Calculated properties

Compound & Space group & System & Functional & Result \\
\hline
Al8 As7 Sb1 & No. 146 & - & LDA & 50th-percentile optical transition energy 3.282 eV \\
Ga1 O2 Sb1 Se1 & No. 99 & +0.75% biaxial strain in the (001) plane & r²SCAN & 50th-percentile optical transition energy 4.758 eV \\
Sb2O3 & R-3c & - & r2SCAN-L & 50th-percentile optical transition energy 5.704 eV \\
Cd3 Mg1 Se1 Te3 & No. 156 & - & HSE06+BSE & 50th-percentile optical transition energy 4.188 eV \\
Ag1 Ba1 O4 P1 & No. 113 & - & PBEsol & 50th-percentile optical transition energy 9.593 eV; energy relative to the ordered I$\bar{4}$ structure 59.66 meV/atom \\
ZnInAsSe & R3m & - & r²SCAN & 50th-percentile optical transition energy 4.451 eV \\
PoBiBr & P3m1 & +3% uniaxial strain along [11-20], other dimensions held & r2SCAN+rVV10 & 50th-percentile optical transition energy 3.268 eV; strain energy per atom 4.964 meV/atom; axial stress under uniaxial loading (tensile positive) 1.483 GPa \\
HfSn4S4Se6 & P3m1 & - & r2SCAN+D3(BJ) & 50th-percentile optical transition energy 4.993 eV \\